Calculated properties

Eu2MgH6 (P-3m1) by HSE06 hybrid DFT -> calculated lowest direct bandgap 2.23 eV, ρ 5.30 g/cm^3
ScSbS3 (P21/m, monoclinic) by r2SCAN+rVV10 -> bulk modulus B0 36 GPa
Pd3CaSi2 (C2/m, monoclinic), (100) slab by r2SCAN meta-GGA -> surface energy σ 1.20 J/m^2
BaZrB2O6 (R-3c, rhombohedral) by HSE06 hybrid DFT -> calculated bandgap energy 6.03 eV
MoAg3O3F3 (R3, rhombohedral) by r2SCAN meta-GGA -> elastic shear modulus 11 GPa, modulus of elasticity 31 GPa
Cd3SiO5 (P4/nmm, tetragonal) by HSE06 hybrid DFT -> calculated bandgap energy 2.52 eV
Ba2P2Se6 (P21/c, monoclinic) by HSE06 hybrid DFT -> calculated bandgap energy 3.17 eV
Rh2NiSr2 (Cmce, orthorhombic) by GGA-PBEsol -> bulk modulus B0 76 GPa
ThS (Fm-3m, cubic) by r2SCAN meta-GGA -> elastic shear modulus 41 GPa, modulus of elasticity 110 GPa
Ge3Te4 (R-3m) by r2SCAN+rVV10 -> mean atomic volume 27.2 A^3/atom
Rb2AsCl5 (I4mm, tetragonal), (112) slab by r2SCAN+rVV10 -> surface energy σ 0.19 J/m^2
spinel Sc2MgTe4 by r2SCAN+rVV10 -> calculated bandgap energy 0.74 eV
Sr3K2Br8 (C2/m, monoclinic) by GW (G0W0 from r2SCAN) -> calculated bandgap energy 7.49 eV
Ni5ThP2 (Immm, orthorhombic), (121) slab, NM calculation by r2SCAN meta-GGA -> WF 4.12 eV
V5Li3O10 (P1, triclinic) by r2SCAN+U (remark: the magnetic order is undecided) -> maximum local moment m_max 1.46 μB, magnetization 0.00 T, ferromagnetic stabilization energy relative to the lowest competing magnetic order 0.0 meV per magnetic atom
perovskite VYO3 (Pnma, orthorhombic) by r2SCAN+DMFT on the frontier bands at 600 K -> single-axis instantaneous local moment (frontier-band DMFT) 1.99 μB